Computed values

Q: What does r2SCAN give for BiMgO$_3$ (R3)?
A: The crystal density is 7.43 g/cc, the energy relative to the most stable decomposition products is 78 meV/atom and the E$_{coh}$ per atom is 4.26 eV per atom.

Q: What does r2SCAN+rVV10 give for chalcopyrite ZnSiSb$_2$?
A: The crystal density is 5.16 g/cc, the energy relative to the most stable decomposition products is 40 meV/atom and the E$_{coh}$ per atom is 3.02 eV per atom.

Q: What does r2SCAN+rVV10 give for SmTaB$_4$ (Pbam)?
A: The crystal density is 9.25 g/cc, the energy relative to the most stable decomposition products is 82 meV/atom and the total density of states (TDOS) at E$_F$ is 0.14 per eV per atom.

Task: estimate the r2SCAN result for K4P3 (Cmcm).
Answer: crystal density 1.97 g/cc, energy relative to the most stable decomposition products -1 meV/atom and E$_{coh}$ per atom 2.46 eV per atom

Q: What does r2SCAN give for TiNb$_3$O$_6$ (R$\bar{3}$)?
A: The crystal density is 5.37 g/cc, the energy relative to the most stable decomposition products is -53 meV/atom and the E$_{coh}$ per atom is 6.87 eV per atom.

Task: estimate the r2SCAN result for Ir3Ge7-type Mo$_3$Sb$_7$.
Answer: crystal density 8.51 g/cc, E$_{coh}$ per atom 3.47 eV per atom and total density of states (TDOS) at E$_F$ 0.90 per eV per atom

Task: estimate the r2SCAN result for Mn3Ga2Al2 (C2/m).
Answer: crystal density 6.01 g/cc, energy relative to the most stable decomposition products 37 meV/atom, E$_{coh}$ per atom 3.45 eV per atom and total density of states (TDOS) at E$_F$ 0.38 per eV per atom

Q: What does r2SCAN+rVV10 give for SnSb2Te4 (R-3m)?
A: The crystal density is 6.33 g/cc, the energy relative to the most stable decomposition products is 0 meV/atom and the E$_{coh}$ per atom is 2.87 eV per atom.
Experimentally, it has a density of 6.493 g/cm³ (trigonal, calculated from lattice parameters).

Task: estimate the r2SCAN result for Zr$_7$GaC$_8$ (Fm$\bar{3}$m) (without spin polarization).
Answer: crystal density 6.48 g/cc, E$_{coh}$ per atom 7.10 eV per atom and total density of states (TDOS) at E$_F$ 0.339 per eV per atom

Task: estimate the r2SCAN result for rock-salt PbTe.
Answer: crystal density 7.96 g/cc, energy relative to the most stable decomposition products -297 meV/atom and E$_{coh}$ per atom 3.05 eV per atom
Experimentally, it has a density of 8.16 g/cm³ (300 K) and a cohesive energy of 2.41 eV per atom (heats of formation).

Task: estimate the r2SCAN result for In3Al8AsP12 (P1).
Answer: crystal density 3.17 g/cc, energy relative to the most stable decomposition products 68 meV/atom and E$_{coh}$ per atom 3.84 eV per atom

Q: What does r2SCAN+rVV10 give for Zn$_4$MnTe$_4$S (I$\bar{4}$)?
A: The crystal density is 5.35 g/cc, the energy relative to the most stable decomposition products is 58 meV/atom and the E$_{coh}$ per atom is 2.92 eV per atom.